## a shorted capacitor of wurtzite Al0.75Y0.25N (0001) between Ta-ended TaC(111) electrodes, 8 cation planes thick, ordered alloy with zigzag chains of the rarer cation, rock-salt TaC strained to fit the film, abrupt single-domain model
RPBE on r2SCAN+rVV10 geometries results
remark: the same calculation in r2SCAN+rVV10 missed its lab check; the electrode is strained by up to 6.2%; includes any change in the interface's bonding
Φn(P away from electrode) − Φn(P toward electrode): -0.27 eV